Relaxed structures from a DFT study of Te on As's site at the perfect screw dislocation in GaAs (F-43m)

They can include metastable forms and reference structures, such as a clean host or a free molecule. Learned potentials proposed many of the starting structures, and made any amorphous part.

The defect in the dipole's cell (As287Ga288Te, charge +1), relaxed in r2SCAN:
576
Lattice="21.2493 -19.6576 2.0034 20.655 19.6576 -2.0062 0 0 16.0337" pbc="T T T"
Ga 30.108 10.24 -0.976
As 27.776 9.475 -0.759
Ga 13.838 6.888 -0.674
As 13.843 9.342 -0.743
As 25.46 6.207 -0.569
Ga 16.155 10.179 -0.595
Ga 23.122 10.266 -0.567
As 16.154 12.635 -0.56
Ga 25.43 13.561 -0.593
As 18.508 6.128 -0.503
Ga 20.816 6.972 -0.487
As 20.808 9.425 -0.528
As 23.114 12.722 -0.506
Ga 18.463 13.477 -0.472
Ga 18.534 3.676 -0.36
As 18.441 15.931 -0.326
Ga 20.741 16.786 -0.296
Ga 40.738 0.404 0.022
As 20.665 19.234 -0.032
Ga 5.791 0.482 0.112
Ga 30 0.587 0.179
As 25.695 -3.662 0.389
Ga 14.122 -2.953 0.383
As 5.689 2.921 0.386
Ga 35.99 3.613 0.423
Ga 28.002 -2.825 0.484
As 33.678 2.742 0.59
Ga 8.004 3.692 0.622
As 11.854 -3.881 0.693
As 8.009 6.158 0.737
As 30.409 -6.96 0.84
Ga 11.812 -6.295 0.771
Ga 31.294 6.968 0.896
As 10.336 9.395 0.988
As 31.294 9.422 0.978
As 9.461 -6.965 1.117
Ga 10.33 6.933 1.067
Ga 32.714 -6.154 1.2
As 28.944 6.272 1.209
Ga 12.666 10.17 1.213
As 32.701 -3.664 1.287
As 12.726 2.783 1.332
Ga 28.971 3.857 1.275
Ga 26.615 10.284 1.291
As 15.016 6.092 1.377
As 17.323 9.381 1.427
As 24.295 9.46 1.422
As 26.616 12.744 1.363
Ga 14.982 13.449 1.43
Ga 7.041 -2.767 1.527
Ga 15.028 3.634 1.522
As 21.987 6.163 1.526
Ga 17.329 6.925 1.477
Ga 24.296 7.007 1.451
Ga 19.635 10.221 1.477
As 19.625 12.675 1.527
Ga 21.934 13.518 1.522
As 4.74 -3.638 1.584
Ga 35.036 -2.924 1.581
As 26.658 2.979 1.564
As 10.712 -0.568 1.66
Ga 26.528 0.544 1.724
As 19.706 2.855 1.682
Ga 22.002 3.711 1.661
As 21.9 15.969 1.68
As 34.899 -0.479 1.892
Ga 12.944 0.369 1.919
As 17.5 -0.451 2.026
As 24.325 -0.393 1.977
Ga 2.287 0.439 2.003
Ga 19.788 0.409 1.971
Ga 37.227 0.378 1.998
As 6.958 -0.333 2.096
As 20.01 -16.805 2.29
Ga 22.313 -15.953 2.307
As 22.2 -3.688 2.296
Ga 17.569 -2.902 2.278
Ga 24.502 -2.84 2.324
As 22.285 -13.5 2.445
As 19.923 -6.986 2.445
As 15.27 -3.75 2.405
As 37.172 2.817 2.381
Ga 4.536 3.728 2.408
Ga 17.63 -12.741 2.489
Ga 24.597 -12.667 2.52
As 17.621 -10.283 2.542
Ga 19.935 -9.444 2.493
Ga 15.281 -6.203 2.539
Ga 22.232 -6.146 2.45
As 15.313 -13.58 2.585
As 24.592 -10.208 2.551
As 26.91 -6.913 2.615
As 29.278 -3.653 2.622
Ga 10.612 -2.914 2.612
Ga 26.906 -9.372 2.685
Ga 30.251 0.676 2.742
As 9.176 3.011 2.724
Ga 32.501 3.664 2.731
Ga 12.97 -9.471 2.756
As 12.971 -7.023 2.772
Ga 29.249 -6.13 2.789
As 32.486 6.121 2.828
Ga 30.112 10.252 3.036
Ga 9.076 0.606 3.069
As 11.523 6.105 3.14
As 33.919 -7.034 3.201
Ga 8.289 -6.098 3.187
As 30.145 3.042 3.238
Ga 11.524 3.638 3.232
Ga 13.84 6.917 3.338
Ga 27.78 7.015 3.273
As 13.831 9.379 3.269
As 27.783 9.468 3.268
As 8.315 -3.629 3.361
Ga 31.579 -2.928 3.357
Ga 16.151 10.191 3.413
Ga 23.118 10.258 3.442
As 16.144 12.647 3.448
Ga 25.426 13.551 3.407
As 18.5 6.116 3.505
As 25.464 6.196 3.451
Ga 20.81 6.963 3.521
As 20.806 9.417 3.479
As 23.112 12.712 3.499
Ga 18.455 13.486 3.538
As 36.223 -3.753 3.566
Ga 3.545 -2.833 3.648
As 16.215 2.811 3.586
Ga 25.467 3.745 3.575
Ga 38.525 -2.903 3.694
As 23.172 2.9 3.69
Ga 18.523 3.661 3.65
As 18.426 15.941 3.686
Ga 20.729 16.793 3.717
As 38.458 -0.452 3.943
Te 27.933 -0.342 3.894
As 3.388 -0.394 3.99
As 20.955 -0.422 3.998
Ga 16.26 0.373 3.969
Ga 33.927 0.372 4.047
Ga 40.752 0.404 3.999
Ga 23.222 0.458 3.964
As 20.638 19.241 3.992
As 13.935 -0.483 4.07
Ga 5.655 0.438 4.076
As 23.482 -16.772 4.287
Ga 18.83 -15.998 4.325
As 18.737 -3.725 4.296
Ga 21.034 -2.871 4.269
As 31.695 -0.577 4.287
Ga 18.762 -6.179 4.443
As 25.666 -3.668 4.412
Ga 14.077 -2.926 4.39
As 5.71 2.905 4.396
As 18.801 -13.542 4.472
As 25.762 -13.477 4.531
Ga 21.114 -12.701 4.458
As 21.101 -10.245 4.5
Ga 23.416 -9.413 4.539
As 16.454 -7.019 4.529
As 23.399 -6.955 4.482
Ga 28.016 -3.016 4.548
Ga 35.992 3.637 4.45
Ga 14.157 -12.752 4.636
Ga 16.461 -9.472 4.564
Ga 25.713 -6.133 4.577
As 33.686 2.786 4.632
Ga 28.075 -12.662 4.703
As 14.15 -10.304 4.71
As 28.076 -10.208 4.712
As 11.744 -3.662 4.679
Ga 7.998 3.829 4.683
Ga 11.76 -6.146 4.773
As 7.988 6.251 4.761
Ga 30.403 -9.437 4.943
As 30.414 -6.98 4.864
Ga 31.284 6.941 4.902
As 10.34 9.406 5.001
As 31.287 9.401 4.981
As 9.451 -6.944 5.135
Ga 10.334 6.948 5.074
Ga 32.765 -6.306 5.203
As 28.961 6.156 5.232
As 32.812 -3.887 5.278
Ga 12.665 10.179 5.256
Ga 26.602 10.293 5.297
As 12.72 2.733 5.37
Ga 28.961 3.689 5.359
As 15.011 6.074 5.381
As 17.322 9.377 5.43
As 24.289 9.455 5.43
As 26.6 12.743 5.374
Ga 7.061 -2.81 5.501
Ga 15.025 3.609 5.538
As 21.981 6.162 5.535
Ga 17.324 6.918 5.485
Ga 24.289 7.002 5.462
Ga 19.635 10.22 5.482
As 19.629 12.676 5.529
Ga 14.983 13.446 5.453
Ga 21.941 13.522 5.527
As 4.747 -3.655 5.584
Ga 35.083 -2.954 5.589
As 26.63 2.941 5.603
Ga 9.041 0.553 5.674
As 19.703 2.854 5.688
Ga 22.001 3.712 5.676
As 21.912 15.977 5.68
As 35.148 -0.504 5.932
Ga 19.772 0.406 5.948
As 17.495 -0.46 5.972
As 6.833 -0.39 6.026
As 24.377 -0.399 6.002
Ga 2.279 0.439 6.049
Ga 37.39 0.38 6.016
Ga 26.619 0.534 6.042
Ga 12.849 0.328 6.134
As 20.009 -16.808 6.293
Ga 22.312 -15.962 6.31
As 22.199 -3.688 6.312
Ga 17.558 -2.908 6.272
As 15.261 -3.761 6.385
Ga 24.501 -2.843 6.371
As 37.2 2.813 6.383
Ga 4.532 3.726 6.39
As 22.286 -13.507 6.451
Ga 17.634 -12.732 6.502
Ga 24.597 -12.67 6.529
Ga 19.936 -9.44 6.506
As 19.923 -6.984 6.46
Ga 15.276 -6.214 6.534
Ga 22.233 -6.146 6.466
As 15.319 -13.565 6.608
As 17.623 -10.276 6.556
As 24.586 -10.216 6.56
As 26.896 -6.945 6.621
Ga 12.962 -9.481 6.731
Ga 26.905 -9.403 6.69
As 12.959 -7.027 6.719
As 29.243 -3.702 6.664
As 9.171 2.866 6.657
Ga 29.224 -6.164 6.81
Ga 10.61 -3.016 6.826
Ga 32.444 3.648 6.775
As 32.462 6.11 6.845
As 31.645 -0.581 6.896
Ga 30.106 10.236 7.042
As 10.696 -0.591 7.084
As 11.508 6.098 7.143
Ga 8.268 -6.106 7.208
Ga 31.589 -3.008 7.165
Ga 11.479 3.636 7.208
Ga 27.772 7.021 7.246
As 33.915 -7.025 7.272
As 30.131 2.875 7.338
Ga 13.838 6.887 7.343
As 13.843 9.341 7.274
As 27.776 9.466 7.258
As 8.272 -3.65 7.402
Ga 16.155 10.179 7.422
Ga 23.121 10.267 7.449
Ga 25.43 13.561 7.423
As 18.507 6.127 7.514
As 25.46 6.196 7.458
Ga 20.815 6.971 7.532
As 20.808 9.425 7.488
As 16.154 12.634 7.457
As 23.113 12.722 7.51
Ga 18.463 13.477 7.544
As 36.218 -3.759 7.605
Ga 3.562 -2.825 7.649
As 16.238 2.817 7.602
Ga 25.464 3.749 7.619
Ga 38.518 -2.906 7.719
As 23.166 2.891 7.699
Ga 18.534 3.675 7.659
As 18.441 15.931 7.691
Ga 20.741 16.786 7.72
Ga 33.809 0.335 7.85
As 38.457 -0.459 8.016
As 3.487 -0.382 8.003
As 20.911 -0.421 8
As 27.793 -0.394 8.007
Ga 16.424 0.382 7.972
Ga 23.194 0.443 7.966
Ga 40.738 0.404 8.04
As 20.666 19.234 7.984
As 14.186 -0.505 8.057
Ga 5.791 0.482 8.129
As 23.475 -16.769 8.299
Ga 18.843 -15.987 8.335
As 18.716 -3.722 8.303
Ga 21.015 -2.87 8.276
Ga 30.005 0.568 8.32
As 25.689 -3.668 8.425
Ga 14.121 -2.955 8.4
As 5.689 2.921 8.403
Ga 35.987 3.612 8.442
As 18.81 -13.536 8.48
As 25.764 -13.476 8.543
Ga 21.12 -12.698 8.464
As 21.107 -10.243 8.509
Ga 23.419 -9.409 8.549
As 16.438 -7.015 8.539
As 23.406 -6.953 8.493
Ga 18.748 -6.177 8.452
Ga 27.996 -2.827 8.527
Ga 14.135 -12.744 8.649
Ga 16.447 -9.471 8.574
Ga 25.72 -6.126 8.585
As 33.677 2.737 8.612
Ga 8.004 3.691 8.64
Ga 28.071 -12.64 8.749
As 14.125 -10.283 8.719
As 28.076 -10.19 8.74
As 11.853 -3.883 8.71
Ga 11.811 -6.297 8.789
As 8.01 6.157 8.755
As 30.41 -6.966 8.878
Ga 31.287 6.96 8.917
Ga 30.412 -9.43 8.96
As 10.337 9.393 9.01
As 31.292 9.416 8.996
As 9.46 -6.968 9.134
Ga 10.33 6.931 9.086
Ga 32.716 -6.152 9.219
As 28.94 6.259 9.23
Ga 12.667 10.17 9.23
As 32.704 -3.664 9.312
As 12.726 2.783 9.349
Ga 28.946 3.84 9.307
Ga 26.614 10.284 9.306
As 15.016 6.091 9.393
As 17.323 9.38 9.444
As 24.293 9.463 9.438
As 26.616 12.744 9.378
Ga 14.983 13.449 9.447
Ga 7.041 -2.767 9.544
Ga 15.028 3.634 9.539
As 21.986 6.162 9.543
Ga 17.328 6.925 9.494
Ga 24.294 7.01 9.469
Ga 19.634 10.221 9.493
As 19.625 12.675 9.543
Ga 21.934 13.519 9.538
As 4.74 -3.638 9.601
Ga 35.038 -2.924 9.6
As 26.658 2.913 9.599
As 10.712 -0.569 9.676
As 19.704 2.854 9.7
Ga 22.002 3.708 9.687
As 21.9 15.97 9.696
As 34.895 -0.479 9.911
Ga 12.944 0.368 9.935
Ga 26.596 0.448 9.94
As 17.494 -0.453 10.045
As 24.333 -0.396 10.007
Ga 2.288 0.439 10.02
Ga 19.781 0.408 9.995
Ga 37.224 0.378 10.017
As 6.959 -0.333 10.113
As 20.01 -16.805 10.307
Ga 22.314 -15.953 10.324
As 22.189 -3.694 10.312
Ga 17.566 -2.903 10.296
As 15.267 -3.752 10.422
Ga 24.485 -2.837 10.357
As 37.173 2.817 10.398
Ga 4.536 3.729 10.425
As 22.285 -13.499 10.462
Ga 17.628 -12.742 10.507
Ga 24.596 -12.665 10.537
Ga 19.932 -9.446 10.511
As 19.919 -6.989 10.463
Ga 22.228 -6.148 10.47
As 15.311 -13.582 10.603
As 17.619 -10.285 10.559
As 24.592 -10.207 10.569
As 26.909 -6.911 10.634
Ga 15.279 -6.205 10.557
As 29.267 -3.634 10.647
Ga 10.612 -2.914 10.629
Ga 26.905 -9.369 10.704
As 9.176 3.011 10.742
Ga 32.482 3.645 10.749
Ga 12.967 -9.474 10.774
As 12.969 -7.026 10.79
Ga 29.238 -6.108 10.814
As 32.479 6.108 10.846
Ga 30.029 0.613 10.93
Ga 9.077 0.606 11.086
Ga 30.112 10.253 11.052
As 33.921 -7.034 11.218
Ga 8.289 -6.098 11.203
Ga 11.524 3.636 11.25
As 11.524 6.103 11.157
As 30.131 3.017 11.259
Ga 27.776 7.022 11.286
As 13.832 9.378 11.286
As 27.782 9.473 11.283
As 8.315 -3.629 11.378
Ga 31.571 -2.917 11.376
Ga 13.84 6.916 11.355
Ga 16.151 10.191 11.43
Ga 25.426 13.552 11.423
As 18.5 6.116 11.522
As 25.463 6.198 11.463
Ga 20.809 6.964 11.536
As 20.805 9.418 11.495
Ga 23.117 10.262 11.457
As 16.145 12.647 11.465
As 23.112 12.715 11.515
As 36.224 -3.753 11.585
As 16.214 2.812 11.604
Ga 25.477 3.747 11.58
Ga 18.456 13.486 11.554
Ga 38.526 -2.903 11.712
Ga 3.546 -2.832 11.664
As 23.179 2.895 11.706
Ga 18.522 3.662 11.668
As 18.427 15.941 11.703
Ga 20.729 16.793 11.734
As 27.914 -0.336 11.899
As 38.46 -0.452 11.959
As 3.388 -0.394 12.007
As 20.954 -0.422 12.018
Ga 16.256 0.373 11.987
Ga 23.226 0.447 11.988
Ga 40.753 0.405 12.015
As 20.639 19.241 12.009
As 13.932 -0.483 12.088
Ga 5.655 0.438 12.092
Ga 33.914 0.375 12.061
As 23.483 -16.771 12.304
Ga 18.831 -15.997 12.342
As 18.734 -3.726 12.314
Ga 21.03 -2.871 12.286
As 31.68 -0.568 12.315
As 25.689 -3.642 12.417
Ga 14.077 -2.926 12.408
As 5.711 2.906 12.413
As 18.803 -13.541 12.489
As 25.762 -13.475 12.548
Ga 21.115 -12.698 12.475
As 21.105 -10.241 12.517
As 16.452 -7.021 12.546
As 23.409 -6.944 12.498
Ga 18.76 -6.18 12.461
Ga 27.988 -2.773 12.478
Ga 35.994 3.639 12.466
Ga 16.458 -9.474 12.581
Ga 23.419 -9.403 12.556
Ga 25.722 -6.104 12.59
As 33.688 2.789 12.646
Ga 14.149 -12.759 12.654
Ga 28.076 -12.66 12.72
As 14.147 -10.308 12.727
As 28.076 -10.206 12.729
As 11.744 -3.662 12.696
Ga 7.998 3.83 12.7
Ga 11.759 -6.145 12.789
As 7.988 6.252 12.778
As 30.412 -6.972 12.878
Ga 31.286 6.948 12.915
Ga 30.401 -9.43 12.96
As 10.34 9.407 13.014
As 31.289 9.406 12.997
Ga 10.334 6.948 13.09
As 9.451 -6.943 13.151
Ga 32.765 -6.303 13.218
As 28.962 6.178 13.246
As 32.808 -3.886 13.294
Ga 28.949 3.719 13.346
Ga 12.666 10.18 13.272
Ga 26.602 10.297 13.312
As 12.72 2.733 13.388
As 15.011 6.074 13.398
As 17.322 9.378 13.447
As 24.289 9.461 13.445
As 26.6 12.746 13.39
Ga 7.062 -2.809 13.517
As 21.981 6.164 13.549
Ga 17.324 6.919 13.502
Ga 24.288 7.009 13.47
Ga 19.635 10.22 13.499
As 19.629 12.677 13.546
Ga 14.983 13.446 13.469
Ga 21.941 13.522 13.544
As 4.747 -3.654 13.6
Ga 35.079 -2.955 13.605
As 26.637 2.937 13.599
Ga 15.025 3.61 13.555
Ga 9.041 0.553 13.691
As 19.704 2.855 13.703
Ga 22.003 3.713 13.683
As 21.913 15.977 13.697
As 35.149 -0.503 13.94
Ga 26.73 0.499 13.856
As 17.493 -0.46 13.989
As 6.833 -0.39 14.043
As 24.433 -0.376 14.004
Ga 19.77 0.407 13.962
Ga 37.392 0.381 14.029
Ga 2.28 0.439 14.065
Ga 12.849 0.328 14.151
As 20.01 -16.807 14.31
Ga 22.313 -15.96 14.326
As 22.206 -3.681 14.326
Ga 17.559 -2.907 14.29
As 15.262 -3.76 14.403
Ga 24.505 -2.82 14.36
As 37.201 2.814 14.399
Ga 4.532 3.727 14.407
As 22.288 -13.505 14.468
Ga 17.635 -12.731 14.518
Ga 24.599 -12.666 14.546
Ga 19.938 -9.437 14.522
As 19.928 -6.98 14.476
Ga 22.238 -6.139 14.479
As 15.32 -13.563 14.624
As 17.625 -10.274 14.573
As 24.589 -10.211 14.575
As 26.899 -6.933 14.632
Ga 15.277 -6.213 14.551
As 29.223 -3.657 14.621
Ga 12.963 -9.478 14.747
Ga 26.907 -9.393 14.704
As 12.96 -7.025 14.736
As 9.171 2.866 14.673
Ga 29.218 -6.12 14.808
Ga 10.61 -3.015 14.843
Ga 32.456 3.656 14.78
As 31.671 -0.598 14.887
As 32.465 6.116 14.859
As 10.696 -0.59 15.102
Ga 8.268 -6.104 15.224
Ga 31.562 -3.023 15.176
Ga 11.479 3.637 15.224
As 11.508 6.099 15.159
As 33.915 -7.024 15.287
As 30.132 2.907 15.324
Ga 27.772 7.033 15.259
As 8.272 -3.649 15.419
As 36.217 -3.759 15.62
As 16.239 2.818 15.619
Ga 25.464 3.762 15.594
Ga 38.517 -2.906 15.736
Ga 3.562 -2.825 15.665
As 23.17 2.898 15.709
As 27.8 -0.397 15.946
Ga 33.821 0.338 15.86
Ga 23.208 0.448 15.947
As 38.457 -0.459 16.031
As 3.487 -0.382 16.02
As 20.922 -0.417 16.007
Ga 16.424 0.383 15.989
As 14.186 -0.504 16.075
As 23.475 -16.768 16.316
As 18.723 -3.719 16.32
Ga 21.022 -2.866 16.288
Ga 18.844 -15.986 16.351
As 18.812 -13.535 16.496
Ga 21.122 -12.696 16.48
As 21.109 -10.241 16.524
As 23.41 -6.949 16.507
Ga 18.752 -6.174 16.467
As 25.764 -13.475 16.559
Ga 16.45 -9.468 16.59
Ga 23.421 -9.406 16.565
As 16.441 -7.012 16.556
Ga 25.725 -6.122 16.597
Ga 14.138 -12.74 16.665
As 14.128 -10.279 16.735
Ga 28.072 -12.638 16.764
As 28.076 -10.188 16.753
Ga 30.411 -9.425 16.969
